PET-OMat-S (machine-learned potential) predicts that tetragonal Sc5Sb4Se [#87] has an E_f of -1.07 eV atom⁻¹.

AM05 predicts that CsRbNa2Cd2O4 [C2] has an E_f of -1.23 eV atom⁻¹.

PBEsol predicts that SrZn4Ge3 [P4/mmm] has an E_f of -0.22 eV atom⁻¹.

MACE-MPA-0 (machine-learned potential) predicts that Zr4V3Fe3W2 [R-3m] has an E_f of -0.09 eV atom⁻¹.

r2SCAN gives Ni3B [I-42m] an E_f of -0.20 eV atom⁻¹. Experimentally, Ni3B (orthorhombic, Pnma) has a formation enthalpy of -88.9 kJ/mol (298 K).

MACE-MPA-0 (machine-learned potential) predicts that monoclinic copper ruthenium oxide Cu2Ru3O8 [#12] (remark: doubtful: it relaxed to a cell whose proportions differ from the given one's by over 8%) has an E_f of -0.93 eV atom⁻¹.

WC gives monoclinic TlCs2H3F6 [#12] an E_f of -2.25 eV atom⁻¹.

rev-vdW-DF2 predicts that trigonal W2Nb2S7Te [#156] (remark: doubtful: it includes the strain energy of another functional's geometry) has an E_f of -1.00 eV atom⁻¹.

PET-OMat-S (machine-learned potential) predicts that tetragonal IrPt4Pd3 intermetallic [#139] has an E_f of 0.00 eV atom⁻¹.

PET-OMAD-S (machine-learned potential) predicts that tetragonal W8Sn intermetallic [#139] has an E_f of 0.17 eV atom⁻¹.

r2SCAN predicts that tetragonal Nb5Pt4Cu intermetallic [#123] has an E_f of -0.53 eV atom⁻¹.

r2SCAN gives monoclinic Al3Zn2MgSb3Te3 [#8] an E_f of -0.48 eV atom⁻¹.

PBEsol gives tetragonal Cu2K2Cs8O4TeS [#139] an E_f of -1.06 eV atom⁻¹.

MACE-MPA-0 (machine-learned potential) gives monoclinic BaH2O7Br2 [#15] an E_f of -1.00 eV atom⁻¹. In experiments on it, the formation enthalpy is -252.1 kcal/mol (298 K).

PET-MAD-S 1.6 (machine-learned potential) gives orthorhombic TiHf2Zr3GeSi2 [#38] an E_f of -0.76 eV atom⁻¹.

r2SCAN+rVV10 gives rhombohedral barium lanthanum telluride BaLaTe2 [#166] an E_f of -1.95 eV atom⁻¹.